Sb substituting for Si at the coincidence interface of C54 TiSi2(001) with Si-terminated 3C-SiC(111) (one solute atom per 0.59 nm², matched at 3:7 surface cells, rotated by 10.7°, SiC strained by 1.6% and 1%, with a the shortest axis and c the longest) was studied in r2SCAN (remark: this method missed its lab check; an idealized interface, with no sites tried inside the SiC; includes a transfer of charge that parted faces wouldn't have), where its Rice-Wang change in the work of separation per solute atom (negative if embrittling) (solute on the SiC fracture surface) equals -1.62 eV and its change in the work of separation per area (solute on the SiC fracture surface) equals -0.44 J/m².
A top Zr atom (originally bonded to 6 O) carrying 2 CF3COO (the surface has 2 H on its O atoms) on clean monoclinic ZrO₂(-111) surface (1.33 nm² supercell) was studied in r2SCAN+rVV10 (remark: a state may be metastable), where its Bader charge of the Zr atom equals 2.71 e, its total Bader charge of the ligands equals -1.59 e, its outward displacement of the Zr atom equals -0.02 Å, its length of the Zr atom's shortest bond to the surface equals 2.06 Å and its number of the Zr atom's remaining bonds to the surface equals 5.